Calculated properties

When an O atom (bonded to 4 In; 3.97 Å from the defect) at interstitial H (charge -1; as a hydroxyl; nearest metals Ga at 2.5 Å, In at 2.7 Å, In at 2.9 Å, In at 2.9 Å and In at 2.9 Å) in amorphous phase of In-Ga-Zn-O with 10:1:1 cation stoichiometry is calculated with LAK on r2SCAN geometries (remark: such values missed their lab check; a learned potential made the glass; metals trap two of the electrons, and in HSE06 such forms are almost never as stable as charge +1; the sign means little, as η is near 1), the ¹⁷O quadrupolar coupling constant C_Q is 2.21 MHz.

We ran PBEsol ΔSCF on r2SCAN+rVV10 geometries on a surface N atom (bonded to H and Si, and to Si of the adsorbate; donating an H bond to N; level with the adsorbate-free surface's top heavy atom) beside the adsorbed product of the step N-Si(SiCl3)Cl2* + H → N-Si(SiCl3)Cl* + HCl (earlier: Si2Cl6 binds at N-H and loses Cl as HCl; SiCl3 = trichlorosilyl) on β-Si3N4(0001) surface with 6.0 NH2 and 6.0 NH groups per nm² (coverage = 0.67/nm2) (remark: its lab check passed, but had no case like this; the product may have lower forms) and found that its binding energy E_b of the nitrogen 1s level with respect to the vacuum level of the surface without adsorbates (calibrated to one measured line) is 401.67 eV and its N 1s CLS relative to the substrate component is 1.12 eV.

When a Si dangling bond (backed by two C and one O) near the interface of SiO2 on 3C-SiC(001) (0.8 Å into the 3C-SiC from interface 1, total charge 0, reaction: Si• + H2 → Si-H + H) is calculated with r2SCAN+rVV10 (remark: one path at one site in one model; the reactants have a lower arrangement; the same calculation in HSE06 missed its lab check), the forward reaction barrier is 0.72 eV.

We ran HSE06 on r2SCAN+rVV10 geometries on an isolated slab with 8 metal-atom layers built from bulk ferroelectric Pca21 Hf0.5Zr0.5O2 in the (011) orientation (c polar axis, Hf and Zr ordered in alternate planes, -3% biaxial in-plane strain, 1 pairs of OH⁻ (positive face) and H⁺ (negative face) per 35 Å² cell) (remark: not checked against measurements; the bare film is only metastable; it may have no barrier to the lower form; only metastable) and found that its adsorption energy ΔE_ads of H2O on the bare slab, normalized per pair of surface charges added (negative if stabilizing) is -4.065 eV.

When an O atom (bonded to 3 In and 1 Zn; 2.86 Å from the defect) at interstitial H (charge -1; as H on metal; nearest metals Zn at 1.7 Å, In at 1.9 Å, In at 2.3 Å, In at 3.1 Å and In at 3.4 Å) in a-In-Zn-O (cation ratio In:Zn = 5:1) is calculated with LAK on r2SCAN geometries (remark: such values missed their lab check; a learned potential made the glass; usually not the lowest form at this charge), the ¹⁷O quadrupolar coupling constant C_Q is 1.30 MHz.

When an In atom (bonded to 6 O; to 5 O without the defect; 3.29 Å from the defect) at an O vacancy holding one H (charge +1; as H on metal; the missing O was bonded to 2 In and 2 Zn; nearest metals Zn at 1.5 Å, In at 2.2 Å, In at 2.3 Å, Zn at 2.3 Å and Zn at 3.4 Å) in amorphous phase of In-Ga-Zn-O with 3:1:1 cation stoichiometry is calculated with HSE06 on r2SCAN geometries (remark: such values missed their lab check, which had only other elements; a learned potential made the glass), the ¹¹⁵In quadrupolar coupling constant C_Q is 293 MHz.

We ran r2SCAN ΔSCF on r2SCAN+rVV10 geometries on a surface O atom (bonded to H and 2 La, and to Al of the adsorbate; 0.2 Å above the adsorbate-free surface's top heavy atom) beside the adsorbed product of the step O-H* + AlCl3 → O-AlCl2* + HCl on hydroxylated hexagonal La2O3(0001) (10.0 OH/nm²) (coverage = 0.83/nm2) (remark: its lab check passed, but had no case like this; one of several forms of this termination; the surface is metastable, as it has a lower form; the substrate's O line converged slowly; the product may have lower forms; a little less sure, as it converged slowly) and found that its O 1s CLS relative to the substrate component is 3.75 eV and its final-state term of ΔE_B(O 1s) relative to the substrate peak is 1.73 eV.

When a defect pair of substitutional aluminum on the silicon site and a fluorine interstitial (Al_Si–F_i) in 4H-silicon carbide (hexagonal Si site, spin moment 1 μB in charge state -1 and 0 μB in charge state -2) is calculated with HISS + one-dimensional multiphonon theory with HSE06 coupling (remark: one charge is never the lowest (negative U); the pair isn't bound at some charges; such values missed their lab check badly, and real capture can be far faster), the direct NMP electron capture cross section, 300 K, charge state -1 is 2.3e-19 cm².

We ran RPBE ΔSCF on r2SCAN+rVV10 geometries on a surface W atom (bonded to H and 10 W, and to Al of the adsorbate; level with the adsorbate-free surface's top heavy atom) beside the adsorbed product of the step AlHMe2 → AlMe2* + H* on clean W(110) (coverage = 0.88/nm2) (remark: its lab check passed, but had no case like this; the product may have lower forms) and found that its W 4f7/2 binding energy (referenced to the Fermi level, calibrated to one measured line) is 31.24 eV and its W 4f7/2 CLS relative to the substrate component is -0.15 eV.

When the ligand transfer F* + SiH4 → H* + SiH3F, which hands H to a top Hf atom (originally bonded to 5 F and 3 O) on surface-fluorinated monoclinic HfO2(-111) (F coverage: 18.3 atoms/nm²) (1.31 nm² surface cell) is calculated with r2SCAN+rVV10 (remark: not checked against measurements; the starting site has a lower form; the surface is metastable, as it has a lower form), the energy of adsorption before the reaction step (negative if bound) is -0.28 eV, the reaction energy with products still adsorbed, relative to the separated reactants is 0.73 eV and the ΔE_rxn (separated reactants → separated products, lowest-energy surface configuration found) is 0.75 eV.

When antipolar o-HfO2 (Pbca) with 6.25% of cation sites occupied by Sc and 6.25% by V (cell and ions relaxed to zero stress, single Hf28Sc2V2O64 SQS cell) is calculated with r2SCAN+rVV10, the Q_Bader(Sc), mean is 2.13 e, the Q_Bader(Hf), mean is 2.73 e, the Q_Bader(V), mean is 2.35 e and the Q_Bader(O), mean is -1.33 e.

When vacancy-mediated migration of iridium in titanium carbide in Fm-3m, #225 (Ti-site substitutional–vacancy pair, vacancy also on the Ti site) is calculated with r2SCAN, the Bader charge on Ir at the saddle point is 0.63 e, the local magnetic moment on Ir in the transition state is 0 μ_B, the defect relaxation volume in the saddle-point configuration is 8.7 Å^3 and the minimum Ir-C distance at the transition state is 1.87 Å.